Calculated properties

r²SCAN+U predicts that lithium cobalt fluoride (Li3CoF5) (#14) has a mass per unit volume of 3.41 g/cm³ and an E_compound − E_competing phases of 45 meV/atom.
DFT-r2SCAN predicts that LiNbMoO6 (R3) has a mass per unit volume of 4.59 g/cm³ and a cohesive energy (E_coh) of 5.86 eV atom⁻¹.
DFT-r2SCAN gives lead tin fluoride (PbSnF6) (#148) a mass per unit volume of 6.77 g/cm³ and an E_compound − E_competing phases of -34 meV/atom.
DFT-r2SCAN gives Bi4Si9O24 (#174) a mass per unit volume of 4.80 g/cm³, an E_compound − E_competing phases of 19 meV/atom and a cohesive energy (E_coh) of 5.79 eV atom⁻¹.